## Tl2Ag3ScSe4 [P42/nnm, #134]
r²SCAN+rVV10 results
formation energy: -0.7 eV/atom

## CuNi4O5 [Cmcm, #63]
r²SCAN+rVV10 results
formation energy: -1.1 eV/atom

## Cs3(OH)3·2H2O [Imm2, #44]
r²SCAN+rVV10 results
formation energy: -1.4 eV/atom

## PdSe6Cl2 [P21/c, #14]
r²SCAN+rVV10 results
formation energy: -0.3 eV/atom

## AlI3 [C2/m, #12]
r²SCAN+D4 results
formation energy: -0.7 eV/atom
experiment: AlI3 (P21/c): formation enthalpy = -0.8131 eV/atom (298 K)

## CaPt [Pm-3m, #221]
GGA-PBE results
formation energy: -0.8 eV/atom

## W2Os5SiB2 [P4/mbm, #127]
GGA-PBE results
formation energy: -0.2 eV/atom

## TiOsSi [P-62m, #189]
r²SCAN results
formation energy: -0.8 eV/atom